Task: estimate the DFT-r2SCAN result for ZrVCSi (P-3m1).
Answer: room-temperature resistivity 33 μΩ cm

Task: estimate the r²SCAN+D4 result for ordered Mg0.25Cd0.75S (P-43m).
Answer: static dielectric constant 8

Q: What does MACE-MPA-0 (machine-learned potential) give for intermetallic TaPd2In (P4/mmm)?
A: The lowest q = 0 optical phonon frequency ν_opt (minus sign if imaginary) is 78.24 cm⁻¹.

Task: estimate the DFT-r2SCAN result for Sc2MnNi2Sn (P-3m1) (on the lattice of Sc2MnRu2Sn).
Answer: net spin moment 0.8 μB/atom

Q: What does DFT-r2SCAN give for KYSe2 (P-3m1) (remark: without LO-TO splitting)?
A: The highest Γ-point phonon frequency is 221 cm⁻¹.

Task: estimate the optB88-vdW result for trigonal Se (P3121) (+1.5% uniaxial strain along [1-100]) (remark: doubtful: it relaxed to a cell whose proportions differ from the given one's by over 8%).
Answer: energy relative to the unstrained structure 0.290 meV per atom and σ_uniaxial (tensile > 0) 0.237 GPa

Q: What does r²SCAN-L give for Pb3HgSTe3 (Pm)?
A: The ΔHf is -0.3 eV/atom.

Task: estimate the HSEsol result for intermetallic LaPtSn (P-6m2) (-1.2% (11-20) biaxial strain).
Answer: lowest q = 0 optical phonon frequency ν_opt (minus sign if imaginary) 86.22 cm⁻¹

Task: estimate the DFT-r2SCAN result for magnesium cadmium mercury sulfide (MgCd2HgS4) (Pm).
Answer: smallest first-neighbour distance of magnesium 2.452 Å and largest Mg–ligand distance in the first coordination shell 2.468 Å

Q: What does AM05 give for MoV2C2 (R-3m) (on the lattice of TiV2C2)?
A: The density of states within about 0.2 eV of the Fermi energy is 0.739 states/eV per atom.

Q: What does DFT-r2SCAN give for Zr3C2 (P-3m1) (-1.5% biaxial strain in the (11-20) plane)?
A: The strain perpendicular to the (11-20) plane is 0.811 %.

Q: What does DFT-PBEsol give for Ca2SSe (R-3m) (-0.75% biaxial strain in the (0001) plane)?
A: The energy relative to the unstrained structure is 0.995 meV per atom and the avg. in-plane stress (+ = tension) is -0.814 GPa.

Q: What does PBEsol+SOC give for intermetallic Mn3Rh (Pm-3m) (+0.75% (001) biaxial strain)?
A: The density of states within about 0.2 eV of the Fermi energy is 1.447 states/eV per atom, the highest spin magnetic moment among all atomic sites is 0.476 μB and the maximum absolute local orbital moment is 0.006 μB.
Experimentally, unstrained Mn3Rh (phase not stated) has an ordered moment of 3.6 μB (for Mn, 77 K, neutron diffraction).

Task: estimate the DFT-PBEsol result for intermetallic Y3Cu2 (Cmmm) (remark: without LO-TO splitting).
Answer: highest Γ-point phonon frequency 177 cm⁻¹

Q: What does DFT-HSE06 give for Be2Ge2PBi2As (P1)?
A: The electron effective mass is 0.27 m₀.

Task: estimate the DFT-HSE06 result for zirconium palladium phosphide (Zr2PdP3) (P-4m2) (remark: without LO-TO splitting).
Answer: highest Γ-point phonon frequency 330 cm⁻¹

Task: estimate the MACE-MPA-0 (machine-learned potential) result for WC-type NbN (sheared by +3.6% between the [11-20] and [0001] axes).
Answer: energy relative to the unstrained structure 6.089 meV per atom and shear stress component 4.915 GPa

Q: What does DFT-HSE06 give for tantalum ruthenium silicide (TaRu5Si4) (P4/mmm) (at p = 2 GPa)?
A: The computed energy band gap is 0.0 eV.

Q: What does DFT-HSE06 give for NbRhCo4 (F-43m)?
A: The net spin moment is 1.3 μB/atom.

Q: What does DFT-HSE06 give for barium aluminum titanium oxide (BaAl2TiO6) (R-3) (remark: doubtful)?
A: The hole effective mass (harmonic mean over directions) is 1.939 m₀.

Q: What does DFT-HSE06 give for intermetallic WRu4Al3 (I4/mmm) (ε_[100] = -0.75%, uniaxial)?
A: The density of states within about 0.2 eV of the Fermi energy is 0.202 states/eV per atom and the σ_uniaxial (tensile > 0) is -2.897 GPa.

Q: What does DFT (LDA) give for BaPdAlGa (R3m)?
A: The density of states within about 0.2 eV of the Fermi energy is 0.758 states/eV per atom and the average Fermi velocity is 3.779 10⁵ m/s.

Q: What does r²SCAN+SOC give for strontium zinc arsenide (SrZnAs) (C2/m) (lattice parameters set to SrZnP values)?
A: The computed energy band gap is 0.6 eV.

Task: estimate the HSE12 result for Si4CGe3 (P-4m2) (remark: doubtful).
Answer: computed energy band gap 0.2 eV

Q: What does DFT (LDA) give for Ca2In2S5 (P-3m1) (+0.8% biaxial strain in the (0001) plane)?
A: The atomic volume is 24 Å3/atom.

Task: estimate the PET-OMAD-S (machine-learned potential) result for B1 YN (ε_[001] = -3%, uniaxial).
Answer: energy relative to the unstrained structure 14.03 meV per atom and σ_uniaxial (tensile > 0) -11.04 GPa

Task: estimate the OFR2 result for YRuIr (Imma) (remark: doubtful: it includes the strain energy of another functional's geometry).
Answer: ΔHf -0.6 eV/atom

Task: estimate the rev-vdW-DF2 result for B82-Zr2Al (P63/mmc).
Answer: ΔHf -0.4 eV/atom

Task: estimate the PET-OMat-S (machine-learned potential) result for nickel germanide (Ni2Ge) (P63/mmc) (+1% (0001) biaxial strain).
Answer: lowest q = 0 optical phonon frequency ν_opt (minus sign if imaginary) 82.23 cm⁻¹

Q: What does G0W0+BSE give for PbZrO3 (R-3c)?
A: The refractive index n at 589 nm with electron-hole interaction is 2.711.
In experiments on PbZrO3 (Pbam), the refractive index is 2.2 (at 589 nm, greatest principal value).

Q: What does DFT-HSE06 give for tin platinum selenide (Sn2PtSe6) (P-31m) (+0.75% (0001) biaxial strain)?
A: The computed direct gap Eg,dir is 1.690 eV.

Task: estimate the PET-MAD-S 1.6 (machine-learned potential) result for intermetallic Sr2ZnAl6 (C2/m).
Answer: atomic volume 22 Å3/atom